Relaxed structures from a DFT study of Rh on Si's site at the perfect screw dislocation in Si (Fd-3m)

They can include metastable forms and reference structures, such as a clean host or a free molecule. Learned potentials proposed many of the starting structures, and made any amorphous part.

The defect in the dipole's cell (RhSi575, charge -1), relaxed in r2SCAN:
576
Lattice="20.3435 -18.8596 1.9249 19.8426 18.8596 -1.9245 0 0 15.3992" pbc="T T T"
Si 28.892 9.809 -0.953
Si 13.276 8.988 -0.714
Si 26.659 9.06 -0.735
Si 13.277 6.627 -0.639
Si 15.5 9.78 -0.559
Si 24.411 13.007 -0.573
Si 17.764 5.878 -0.463
Si 24.445 5.917 -0.529
Si 19.973 9.039 -0.493
Si 22.196 9.843 -0.533
Si 15.495 12.137 -0.53
Si 22.187 12.202 -0.483
Si 19.984 6.682 -0.45
Si 17.716 12.936 -0.448
Si 17.794 3.523 -0.321
Si 17.694 15.292 -0.318
Si 19.907 16.104 -0.291
Si 13.572 -0.452 0.048
Si 15.738 0.365 -0.031
Si 39.048 0.384 0.009
Si 19.842 18.456 -0.043
Si 5.593 0.44 0.082
Si 24.653 -3.504 0.39
Si 13.504 -2.812 0.359
Si 28.8 0.542 0.391
Si 5.485 2.785 0.358
Si 34.529 3.481 0.399
Si 26.874 -2.695 0.525
Si 32.318 2.663 0.535
Si 11.319 -3.703 0.644
Si 7.717 3.51 0.606
Si 11.306 -6.023 0.72
Si 7.711 5.885 0.699
Si 29.148 -6.659 0.825
Si 30.014 6.668 0.855
Si 30.022 9.026 0.926
Si 9.055 -6.691 1.045
Si 9.926 6.656 1.043
Si 9.925 9.021 0.96
Si 31.361 -5.875 1.158
Si 31.349 -3.499 1.221
Si 27.761 6.009 1.182
Si 12.16 9.769 1.176
Si 25.548 9.844 1.239
Si 12.206 2.68 1.347
Si 27.749 3.693 1.259
Si 14.408 5.853 1.335
Si 25.545 12.209 1.301
Si 6.761 -2.666 1.381
Si 16.633 6.648 1.436
Si 23.328 6.702 1.406
Si 16.623 9.006 1.384
Si 23.32 9.06 1.374
Si 18.845 9.807 1.431
Si 14.378 12.915 1.388
Si 4.542 -3.489 1.502
Si 33.583 -2.792 1.526
Si 25.57 2.793 1.541
Si 14.426 3.492 1.487
Si 21.107 5.901 1.482
Si 18.833 12.163 1.473
Si 21.053 12.967 1.466
Si 10.287 -0.549 1.604
Si 18.919 2.736 1.638
Si 21.132 3.544 1.616
Si 21.023 15.321 1.607
Si 23.341 -0.38 1.925
Si 33.513 -0.448 1.855
Si 2.191 0.414 1.909
Si 12.408 0.356 1.883
Si 18.994 0.385 1.902
Si 25.506 0.433 1.856
Si 35.724 0.36 1.932
Si 16.786 -0.43 1.953
Si 6.672 -0.34 2.03
Si 19.153 -16.123 2.182
Si 21.365 -15.308 2.202
Si 21.282 -3.539 2.205
Si 16.832 -2.784 2.183
Si 23.493 -2.724 2.248
Si 21.346 -12.952 2.332
Si 19.09 -6.7 2.336
Si 21.308 -5.893 2.345
Si 14.62 -3.589 2.289
Si 35.66 2.706 2.271
Si 4.359 3.573 2.284
Si 16.884 -12.217 2.376
Si 23.565 -12.148 2.406
Si 16.877 -9.86 2.425
Si 23.566 -9.79 2.437
Si 19.098 -9.056 2.38
Si 14.632 -5.945 2.42
Si 14.663 -13.02 2.47
Si 25.792 -6.625 2.506
Si 10.155 -2.774 2.512
Si 12.413 -9.093 2.625
Si 25.786 -8.981 2.571
Si 12.417 -6.744 2.631
Si 28.043 -3.487 2.566
Si 31.157 3.488 2.571
Si 28.028 -5.856 2.69
Si 8.812 2.867 2.653
Si 31.152 5.85 2.707
Si 8.708 0.561 2.931
Si 28.78 0.582 2.864
Si 28.893 9.828 2.906
Si 7.935 -5.87 3.037
Si 11.059 5.851 3.037
Si 32.506 -6.74 3.081
Si 28.905 2.888 3.104
Si 26.66 9.078 3.149
Si 7.946 -3.5 3.155
Si 30.256 -2.758 3.175
Si 11.061 3.484 3.179
Si 13.284 6.637 3.222
Si 26.659 6.725 3.164
Si 13.277 8.998 3.152
Si 24.439 5.931 3.334
Si 15.503 9.783 3.295
Si 22.194 9.834 3.315
Si 15.494 12.139 3.327
Si 24.409 12.994 3.267
Si 34.71 -3.589 3.441
Si 17.759 5.87 3.386
Si 19.98 6.675 3.398
Si 19.97 9.032 3.354
Si 22.186 12.192 3.364
Si 17.713 12.941 3.407
Si 3.391 -2.721 3.486
Si 15.567 2.703 3.473
Si 17.785 3.513 3.526
Si 24.456 3.576 3.462
Si 17.688 15.297 3.543
Si 36.923 -2.785 3.551
Si 22.246 2.767 3.566
Si 19.9 16.106 3.568
Si 26.756 -0.333 3.744
Si 3.233 -0.38 3.826
Si 36.886 -0.433 3.802
Si 15.614 0.36 3.831
Si 22.288 0.417 3.835
Si 39.087 0.382 3.847
Si 19.821 18.455 3.848
Si 13.387 -0.457 3.931
Si 20.101 -0.402 3.86
Si 5.4 0.434 3.902
Si 32.509 0.36 3.878
Si 22.491 -16.095 4.102
Si 18.033 -15.344 4.144
Si 17.951 -3.569 4.124
Si 20.162 -2.754 4.1
Si 30.388 -0.547 4.122
Si 24.637 -3.487 4.234
Si 13.493 -2.803 4.208
Si 5.469 2.793 4.21
Si 18.009 -12.988 4.279
Si 24.687 -12.932 4.333
Si 20.228 -12.18 4.268
Si 20.221 -9.823 4.307
Si 22.443 -9.018 4.347
Si 15.756 -6.727 4.333
Si 22.438 -6.659 4.295
Si 17.973 -5.924 4.255
Si 26.856 -2.666 4.347
Si 34.522 3.487 4.258
Si 13.54 -12.241 4.44
Si 15.758 -9.084 4.366
Si 24.66 -5.85 4.387
Si 32.301 2.683 4.402
Si 26.909 -12.15 4.502
Si 13.539 -9.889 4.505
Si 26.91 -9.795 4.512
Si 11.26 -3.526 4.459
Si 7.656 3.684 4.492
Si 11.267 -5.902 4.556
Si 7.668 6.003 4.565
Si 29.146 -6.683 4.677
Si 30.02 6.653 4.697
Si 29.139 -9.042 4.755
Si 9.928 9.025 4.811
Si 30.02 9.016 4.771
Si 9.051 -6.669 4.905
Si 9.921 6.668 4.888
Si 31.399 -6.018 4.992
Si 31.412 -3.699 5.039
Si 27.799 5.898 5.041
Si 27.808 3.532 5.134
Si 12.158 9.776 5.052
Si 25.532 9.87 5.097
Si 6.771 -2.698 5.201
Si 12.216 2.651 5.226
Si 14.408 5.838 5.19
Si 16.625 9.002 5.235
Si 23.314 9.064 5.229
Si 25.531 12.224 5.16
Si 14.376 12.917 5.248
Si 4.55 -3.507 5.34
Si 14.435 3.474 5.345
Si 21.1 5.905 5.336
Si 16.633 6.643 5.288
Si 23.319 6.706 5.265
Si 18.849 9.805 5.28
Si 18.841 12.163 5.321
Si 21.062 12.969 5.314
Si 33.594 -2.812 5.371
Si 25.582 2.787 5.388
Si 8.69 0.532 5.453
Si 18.913 2.737 5.488
Si 21.125 3.55 5.47
Si 21.037 15.327 5.453
Si 33.655 -0.456 5.717
Si 6.57 -0.373 5.734
Si 18.982 0.386 5.74
Si 25.67 0.441 5.677
Si 16.789 -0.431 5.763
Si 23.453 -0.372 5.766
Si 2.187 0.411 5.816
Si 35.822 0.355 5.781
Si 12.304 0.325 5.877
Si 19.165 -16.126 6.031
Si 16.828 -2.783 6.026
Si 21.376 -15.316 6.051
Si 14.618 -3.593 6.135
Si 21.286 -3.531 6.057
Si 23.499 -2.717 6.103
Si 35.673 2.697 6.115
Si 4.354 3.571 6.142
Si 21.353 -12.96 6.181
Si 16.883 -12.213 6.229
Si 19.099 -9.052 6.233
Si 19.092 -6.695 6.19
Si 21.311 -5.888 6.197
Si 14.662 -13.016 6.329
Si 23.571 -12.157 6.256
Si 16.878 -9.856 6.277
Si 23.564 -9.8 6.286
Si 25.784 -6.656 6.348
Si 14.633 -5.948 6.262
Si 12.408 -9.09 6.449
Si 25.79 -9.018 6.415
Si 12.409 -6.732 6.434
Si 28.002 -3.505 6.38
Si 8.822 2.756 6.36
Si 31.129 3.476 6.443
Si 28.007 -5.871 6.53
Si 10.165 -2.883 6.506
Si 30.366 -0.591 6.613
Si 31.137 5.845 6.561
Si 10.269 -0.577 6.781
Si 28.892 9.813 6.751
Si 7.918 -5.864 6.898
Si 30.255 -2.898 6.873
Si 11.042 5.85 6.881
Si 32.5 -6.732 6.98
Si 7.916 -3.498 7.035
Si 11.03 3.481 7.002
Si 26.66 6.719 6.977
Si 13.279 8.979 7.004
Si 26.659 9.069 6.977
Si 28.917 2.753 7.055
Si 13.278 6.621 7.07
Si 15.502 9.778 7.144
Si 24.412 13.007 7.13
Si 17.765 5.878 7.24
Si 24.444 5.921 7.179
Si 19.973 9.039 7.209
Si 22.196 9.843 7.169
Si 15.498 12.136 7.177
Si 22.188 12.202 7.219
Si 34.698 -3.588 7.303
Si 3.413 -2.723 7.327
Si 15.584 2.709 7.333
Si 24.464 3.565 7.314
Si 19.984 6.682 7.254
Si 17.718 12.935 7.254
Si 36.908 -2.784 7.413
Si 22.25 2.764 7.412
Si 17.795 3.523 7.382
Si 17.695 15.291 7.387
Si 19.908 16.104 7.41
Si 32.378 0.297 7.592
Si 13.573 -0.451 7.75
Si 3.37 -0.378 7.685
Si 20.103 -0.4 7.7
Si 26.672 -0.375 7.704
Si 36.832 -0.437 7.713
Si 15.739 0.366 7.674
Si 22.317 0.413 7.662
Si 39.032 0.379 7.726
Si 19.841 18.456 7.663
Si 5.594 0.44 7.783
Si 28.799 0.523 7.918
Si 22.484 -16.095 7.966
Si 18.038 -15.343 7.989
Si 17.948 -3.563 7.973
Si 20.161 -2.753 7.951
Si 18.012 -12.989 8.127
Si 20.229 -12.183 8.114
Si 22.435 -6.666 8.144
Si 17.968 -5.92 8.106
Si 24.634 -3.509 8.078
Si 13.506 -2.811 8.06
Si 5.486 2.786 8.059
Si 34.519 3.46 8.096
Si 24.687 -12.933 8.194
Si 20.222 -9.827 8.156
Si 15.752 -9.083 8.217
Si 22.442 -9.023 8.195
Si 15.748 -6.725 8.184
Si 24.656 -5.867 8.232
Si 26.849 -2.706 8.209
Si 32.302 2.632 8.222
Si 13.526 -12.233 8.293
Si 11.32 -3.702 8.345
Si 7.718 3.511 8.306
Si 26.902 -12.132 8.401
Si 13.525 -9.868 8.353
Si 26.905 -9.782 8.39
Si 11.307 -6.022 8.421
Si 7.711 5.887 8.4
Si 29.136 -6.678 8.522
Si 29.14 -9.038 8.605
Si 30.021 6.662 8.555
Si 30.023 9.022 8.626
Si 9.055 -6.688 8.747
Si 9.925 6.659 8.744
Si 9.924 9.025 8.662
Si 31.354 -5.915 8.852
Si 31.338 -3.552 8.904
Si 27.778 5.977 8.882
Si 12.155 9.783 8.885
Si 25.548 9.846 8.948
Si 12.205 2.681 9.048
Si 27.782 3.651 8.957
Si 14.408 5.851 9.042
Si 25.545 12.211 9.006
Si 6.762 -2.666 9.081
Si 16.632 6.649 9.138
Si 23.329 6.704 9.113
Si 16.624 9.006 9.086
Si 23.32 9.061 9.077
Si 18.846 9.807 9.132
Si 14.374 12.925 9.087
Si 4.543 -3.489 9.204
Si 33.559 -2.798 9.222
Si 25.592 2.784 9.243
Si 14.426 3.492 9.191
Si 21.108 5.901 9.186
Si 18.835 12.163 9.174
Si 21.054 12.967 9.166
Si 10.287 -0.549 9.303
Si 18.922 2.736 9.341
Si 21.136 3.544 9.322
Si 21.025 15.322 9.306
Si 33.363 -0.469 9.602
Si 23.403 -0.376 9.644
Si 35.622 0.337 9.647
Si 2.191 0.415 9.61
Si 12.406 0.356 9.583
Si 18.997 0.385 9.611
Si 25.593 0.429 9.589
Si 16.788 -0.43 9.657
Si 6.675 -0.34 9.729
Si 19.147 -16.128 9.889
Si 21.36 -15.312 9.906
Si 21.289 -3.537 9.907
Si 16.835 -2.784 9.886
Si 21.342 -12.957 10.035
Si 19.091 -6.701 10.037
Si 21.31 -5.893 10.046
Si 14.622 -3.59 9.99
Si 23.504 -2.725 9.953
Si 35.632 2.684 9.979
Si 4.36 3.576 9.985
Si 16.878 -12.226 10.076
Si 23.561 -12.152 10.107
Si 16.874 -9.866 10.125
Si 23.562 -9.795 10.137
Si 19.096 -9.059 10.081
Si 14.632 -5.945 10.121
Si 14.656 -13.034 10.168
Si 25.783 -6.634 10.204
Si 28.029 -3.506 10.222
Si 10.155 -2.773 10.212
Si 12.414 -9.095 10.327
Si 25.78 -8.987 10.271
Si 12.418 -6.745 10.332
Si 31.167 3.47 10.273
Si 28.016 -5.867 10.381
Si 29.009 0.457 10.408
Si 8.813 2.869 10.353
Si 31.157 5.835 10.403
Si 8.71 0.563 10.631
Si 28.895 9.822 10.606
Si 7.935 -5.869 10.739
Si 30.206 -2.631 10.721
Si 11.058 5.855 10.737
Si 32.495 -6.719 10.796
Si 28.946 2.78 10.777
Si 26.667 9.06 10.849
Si 7.947 -3.499 10.856
Si 11.061 3.488 10.88
Si 13.282 6.645 10.924
Si 26.673 6.699 10.863
Si 13.273 9.009 10.855
Si 24.447 5.923 11.033
Si 15.501 9.788 10.993
Si 22.193 9.836 11.016
Si 15.49 12.145 11.024
Si 24.408 12.997 10.968
Si 34.699 -3.578 11.142
Si 17.758 5.87 11.086
Si 19.979 6.676 11.098
Si 19.97 9.033 11.055
Si 22.186 12.194 11.065
Si 17.712 12.944 11.105
Si 36.915 -2.783 11.249
Si 3.392 -2.719 11.185
Si 15.567 2.701 11.173
Si 17.784 3.514 11.226
Si 24.472 3.567 11.162
Si 17.686 15.3 11.238
Si 22.259 2.763 11.267
Si 19.899 16.108 11.265
Si 3.238 -0.378 11.524
Si 26.914 -0.364 11.47
Si 36.853 -0.43 11.494
Si 15.61 0.358 11.53
Si 22.316 0.412 11.54
Si 39.065 0.382 11.54
Si 19.824 18.458 11.532
Si 13.384 -0.459 11.63
Si 20.12 -0.403 11.56
Si 5.405 0.437 11.6
Si 32.196 0.233 11.656
Si 22.493 -16.094 11.803
Si 18.011 -15.359 11.846
Si 17.957 -3.57 11.825
Si 20.169 -2.755 11.803
Si 24.651 -3.494 11.935
Si 13.491 -2.804 11.908
Si 5.473 2.796 11.909
Si 17.997 -13 11.981
Si 24.689 -12.929 12.034
Si 20.218 -12.188 11.969
Si 20.217 -9.829 12.008
Si 22.44 -9.022 12.048
Si 15.757 -6.729 12.033
Si 22.439 -6.662 11.996
Si 17.974 -5.925 11.956
Si 26.88 -2.696 12.042
Rh 30.125 -0.702 11.988
Si 34.474 3.442 11.958
Si 13.539 -12.249 12.14
Si 15.756 -9.087 12.066
Si 24.662 -5.855 12.089
Si 32.243 2.603 12.12
Si 26.912 -12.142 12.202
Si 13.54 -9.895 12.205
Si 26.915 -9.785 12.212
Si 11.259 -3.528 12.159
Si 7.658 3.689 12.192
Si 11.266 -5.904 12.256
Si 7.671 6.009 12.264
Si 29.147 -6.658 12.373
Si 30.024 6.638 12.396
Si 29.143 -9.022 12.454
Si 9.929 9.04 12.509
Si 30.02 9.004 12.469
Si 9.051 -6.673 12.605
Si 9.923 6.679 12.587
Si 31.376 -5.903 12.669
Si 31.369 -3.538 12.68
Si 27.816 5.845 12.731
Si 12.149 9.819 12.74
Si 27.842 3.459 12.828
Si 25.534 9.866 12.79
Si 6.771 -2.697 12.901
Si 12.215 2.651 12.924
Si 14.408 5.838 12.887
Si 16.624 9.004 12.932
Si 23.315 9.062 12.926
Si 25.531 12.221 12.856
Si 14.372 12.929 12.942
Si 4.55 -3.505 13.04
Si 14.434 3.474 13.043
Si 21.101 5.904 13.032
Si 16.632 6.644 12.986
Si 23.321 6.704 12.959
Si 18.848 9.807 12.979
Si 18.839 12.164 13.019
Si 21.061 12.971 13.013
Si 33.583 -2.781 13.068
Si 25.601 2.768 13.084
Si 8.69 0.533 13.153
Si 18.913 2.736 13.184
Si 21.126 3.549 13.164
Si 21.036 15.328 13.15
Si 6.571 -0.372 13.433
Si 33.605 -0.424 13.406
Si 18.979 0.384 13.43
Si 25.739 0.424 13.367
Si 16.786 -0.434 13.457
Si 23.499 -0.378 13.463
Si 2.19 0.414 13.507
Si 35.789 0.363 13.467
Si 12.302 0.325 13.576
Si 19.158 -16.127 13.729
Si 21.371 -15.316 13.749
Si 16.827 -2.785 13.724
Si 14.616 -3.596 13.834
Si 21.297 -3.532 13.76
Si 23.517 -2.721 13.806
Si 35.665 2.701 13.81
Si 4.356 3.574 13.839
Si 21.352 -12.959 13.88
Si 16.865 -12.231 13.93
Si 19.093 -9.059 13.933
Si 19.092 -6.7 13.89
Si 21.313 -5.89 13.897
Si 14.641 -13.048 14.03
Si 23.572 -12.153 13.956
Si 16.87 -9.869 13.977
Si 23.568 -9.796 13.986
Si 14.631 -5.951 13.961
Si 12.407 -9.095 14.147
Si 25.796 -9.008 14.115
Si 12.408 -6.737 14.133
Si 25.795 -6.644 14.051
Si 28.033 -3.479 14.09
Si 8.822 2.757 14.059
Si 28.02 -5.848 14.234
Si 10.163 -2.883 14.205
Si 31.113 3.465 14.154
Si 31.132 5.835 14.268
Si 30.397 -0.429 14.436
Si 10.268 -0.577 14.481
Si 7.918 -5.865 14.596
Si 30.265 -2.763 14.581
Si 11.042 5.853 14.577
Si 32.482 -6.673 14.655
Si 7.915 -3.499 14.734
Si 11.031 3.483 14.7
Si 26.662 6.707 14.655
Si 28.911 2.74 14.811
Si 34.693 -3.578 14.989
Si 3.411 -2.721 15.026
Si 15.583 2.708 15.03
Si 24.464 3.56 15
Si 36.908 -2.779 15.107
Si 22.248 2.762 15.104
Si 22.305 0.408 15.333
Si 3.367 -0.377 15.381
Si 20.094 -0.403 15.383
Si 26.692 -0.366 15.433
Si 36.855 -0.43 15.378
Si 32.424 0.337 15.35
Si 20.159 -2.755 15.646
Si 22.486 -16.092 15.662
Si 18.032 -15.341 15.686
Si 17.946 -3.565 15.67
Si 18.011 -12.988 15.825
Si 20.229 -12.181 15.812
Si 22.44 -6.663 15.844
Si 17.965 -5.922 15.804
Si 24.69 -12.929 15.892
Si 20.223 -9.826 15.854
Si 15.749 -9.086 15.916
Si 22.444 -9.02 15.894
Si 15.746 -6.728 15.883
Si 24.662 -5.861 15.935
Si 13.519 -12.24 15.993
Si 26.905 -12.125 16.1
Si 13.522 -9.874 16.051
Si 26.911 -9.774 16.09
Si 29.146 -9.024 16.307
